Computed values

Ti2O(PO4)2 (P-1), hydrogen interstitial, at the chemical potential limit most favorable to the defect by r2SCAN with HSE06 band edges -> defect formation energy E^f for a mid-gap Fermi level 0.07 eV
Cu2GaBS4 (I-4), (110) surface, S termination above CuGa, from the bulk band edges by r2SCAN -> electron affinity 3.19 eV
MgGeN2 (magnesium germanium nitride) (I-42d), missing magnesium atom, chemical potentials set by the host's decomposition products by r2SCAN with HSE06 band edges (remark: further charges may be stable) -> ΔE_f(q = -2) with the Fermi energy at the VBM 9.45 eV
Si2ON2 (disilicon dinitride oxide) (Cmc2_1), titanium substituting for silicon by r2SCAN with HSE06 band edges -> zero-phonon line (ZPL) for hole capture at q = -1 4.65 eV, relaxation energy for hole capture in charge state -1 0.93 eV, average phonon energy for hole capture in charge state -1 101 meV, lower bound on the Huang–Rhys factor S for hole capture in charge state -1 9.2, crossing-point barrier for nonradiative multiphonon hole capture by the center in charge state -1 3.70 eV, luminescence peak if a centre of charge -1 captures a hole radiatively 3.72 eV
NiAs-type CrSe (P63/mmc), (0001) surface, ending in half a plane of Se over Cr by r2SCAN -> magnetic moment within the atomic spheres of the uppermost Cr atoms 3.56 μB
Nb0.222Ta0.778S3 (P2_1/m), random solid solution by r2SCAN+rVV10 -> energy of mixing -0.3 meV per atom, symmetric Margules parameter W -0.007 eV per shared site, mass per unit volume 5.70 g cm⁻³, unit-cell volume increase over the Vegard value 0.0 %
ZnB2O4 (zinc metaborate) (C2/c), (110) surface, O termination above B, from the bulk band edges by HSE06 -> ionization energy 8.69 eV
Li2GeF6 (lithium hexafluorogermanate) (P4_2/mnm), antimony substituting for germanium by r2SCAN with HSE06 band edges -> spectral width of the emission at T = 300 K (h⁺ capture, initial q = 0) 0.94 eV
BaSrTi2O6 (BST50) (P4/mmm), (100) surface, BaSrO2 termination above Ti2O4, from the bulk band edges by r2SCAN -> electron affinity 1.13 eV
LiYbSb (Pnma), dilute Al dopant by r2SCAN (remark: it replaces Sb) -> enthalpy of solution at saturation 0.29 eV, volume difference relative to the pure host -0.3 Å³ per solute atom
Cu6TaNbSe8 (F-43m), missing selenium atom, at (0.62, 0.62, 0.62) on a 16e lattice site by HSE06 -> charge-state transition level (1+/0) referenced to the VBM 0.83 eV, charge-state transition level (1+/0) under the CBM 1.47 eV, charge-state transition level (0/1-) referenced to the VBM 2.20 eV, charge-state transition level (0/1-) under the CBM 0.10 eV
BaAu3In3 (Pmmn) by r2SCAN -> formation energy -0.58 eV/atom
BaPtAuSn2 (P4/nmm), (001) surface, a half layer of Au termination above Sn by r2SCAN -> surface energy 0.88 J/m^2
Bi25GaO39 (P1), Sn on Bi's site, site 1a at 0.25 0.07 0.58 by HSE06 -> charge-state transition level (1+/1-) referenced to the VBM 1.86 eV, charge-state transition level (1+/1-) under the CBM 1.57 eV
Ag3Ga2AlSe6 (I-4), (105) surface, GaSe termination above Se, GaSe, Ag, Se, Ag and GaSe, from the bulk band edges by HSE06 -> electron affinity 4.45 eV
ScIn(BO3)2 (R-3), N on O's site by r2SCAN with HSE06 band edges (remark: further charges may be stable) -> PL band width W(300 K) for electron capture by the 0 state 0.77 eV